Simulation summary

Compound & Space group & Case & Theory & Remark & Result \\
\hline
(110) CuInRhZr surface & F$\bar{4}$3m & 6.8 Å thick & DFT (PBEsol) & - & surface energy 1.61 J/m2 \\
Pt2GeSn & Pmmn & (100) surface, 6.0 Å film & HSE06 hybrid DFT & doubtful & electron work function 4.67 eV \\
B2 cobalt aluminide & - & As incorporated on the Co sublattice ($\mathrm{As_{Co}}$), sublattice concentration 1/16 & SG4 & - & DOS within ~0.4 eV of E$_{F}$ 0.544 states/eV per atom \\
(100) CuHfSi$_{2}$ surface & P4/nmm & 7.3 Å thick & HSE06 hybrid DFT & doubtful: it includes the strain energy of another functional's geometry & surface energy 2.14 J/m2 \\
(10$\bar{1}$0) IrRhTa surface & P6$_{3}$/mmc & 3.8 Å thick & PBEsol+DMFT & - & theoretical energy band gap 0.00 eV \\
ZnN2F2 & C2/m & C substituting for N, 1 in 14 & DFT-LDA & - & total magnetic moment per cell 1 Bohr magnetons; highest spin moment of any atom 0.202 Bohr magnetons \\
C$_{5}$Ge$_{3}$Si$_{4}$Sn$_{4}$ & P1 & neutral Si vacancy defect ($\mathrm{v_{Si}}$) (site 1 of 4), 32-atom host supercell, chemical potentials taken from the elemental phases & r2SCAN meta-GGA & doubtful: it includes the strain energy of another functional's geometry & formation energy -0.71 eV \\
Al$_{5}$Fe$_{4}$Ir & - & slab model of the (110) surface, roughly 8 Å in thickness, outermost Al sites occupied by Zn & DFT (PBEsol) & - & electron work function 4.66 eV \\
BeCd3O4 & Pmn21 & Cu substituting for Cd (site 2 of 2), 1 in 12 & r2SCAN+D3(BJ)-ATM & - & energy of substitution 1.60 eV \\
Cu$_{2}$NiO$_{3}$ & Pmmn & - & DFT (PBEsol) & not the ground state & DOS within ~0.4 eV of E$_{F}$ 0.484 states/eV per atom; degree of spin polarisation around E$_{F}$ 1.77 %; highest spin moment of any atom 1.378 Bohr magnetons \\
AgAl$_{2}$CuS$_{3}$Te & P1 & - & DFT (PBEsol) & - & directionally averaged hole effective mass (harmonic mean) 0.448 mₑ; Hill shear modulus 25.31 GPa; Young's modulus E in the Hill approximation 67.81 GPa; frequency of the highest optical mode at Γ in the computed cell 424.7 cm-1; enthalpy of mixing ΔH$_{mix}$ from the C2 end members Cu$_{2}$Al$_{2}$S$_{3}$Te and Ag$_{2}$Al$_{2}$S$_{3}$Te 8.310 meV/atom; VRH Poisson's ratio 0.340 \\
Co & R-3m & (0001) surface, 6.7 Å film & DFT-LDA & - & net magnetization 1.69 μ_B/atom \\
(010) Ni$_{4}$Pt$_{3}$ surface & Immm & 8.9 Å thick & BEEF-vdW & doubtful: it includes the strain energy of another functional's geometry & surface energy 2.04 J/m2 \\
(101) Ag$_{2}$Au$_{2}$La surface & I4/mmm & 11.5 Å thick & DFT-LDA & - & DOS within ~0.2 eV of E$_{F}$ 0.467 states/eV per atom \\
FeHf$_{5}$Mn$_{4}$ & P4/mmm & - & DFT (PBEsol) & without LO-TO splitting & highest phonon wavenumber at q = 0 (without LO–TO splitting) 229 cm-1 \\
AlMo & Fd$\bar{3}$m & - & r2SCAN meta-GGA & - & formation energy per atom -0.24 eV per atom \\